First-principles data

When MgGa2O4 (P4122) (temperature: 300, grain: 50, mass of: Mg, mass: 50.9) is calculated with Boltzmann equation in PET-OMat, on a structure that the potential relaxed and DFT didn't, with Mg's mass set to 50.9, the mean lattice thermal conductivity in grains of 50 nm at 300 K by the Boltzmann equation in a learned potential, with one element's mass changed is 7.43 W/(m K).